First-principles data

Calculations on bismuth on the lead site in Pb2AlNbO6 (Fm-3m) (1 out of 8) with r2SCAN yield a substitution energy E_sub of 2.00 eV. With PBEsol, we obtain for a neutral copper-on-yttrium antisite in YCu4P2 (P42/mnm) (28-atom supercell, elemental reference states) a defect formation energy of 4.27 eV. Calculations on the MoIr(110) surface (P4/mmm) (d_slab = 5.8 Å) with r²SCAN+SOC yield a surface energy γ of 3.42 J m-2. Calculations on the Sc5ZrRh4(110) surface (P4/mmm) (d_slab = 4.5 Å) with PBEsol yield a density of states N(E) averaged over approximately E_F ± 0.2 eV of 0.580 states/eV per atom. Calculations on InGa5Se5S (Cm) with rev-vdW-DF2 yield a formation energy per atom of -0.57 eV/atom. With HSE06, we obtain for Pd3Te4 (I41/amd) a density of states N(E) averaged over approximately E_F ± 0.4 eV of 0.436 states/eV per atom. With LDA, we obtain for BaY2S3 (P-3m1) a density of states N(E) averaged over approximately E_F ± 0.4 eV of 0.404 states/eV per atom. With DD-r²SCANH, we obtain for C substituting for N (next to 2 Ge and 1 Hf) in HfGeN2O (Cm) (1 in 14) a calculated largest energy gap near the Fermi level of 4.027 eV, a calculated energy gap between occupied and unoccupied states of 4.027 eV, a cell spin magnetic moment of 1 μ_B and a maximum local spin moment of 0.571 μ_B.